{"compound": "HfZr3MoC5", "space_group": "R3m, No. 160", "system": "B_C defect (site 3 of 5), 1 in 15", "method": "DFT-r2SCAN", "substitution energy E_sub [eV]": 1.35}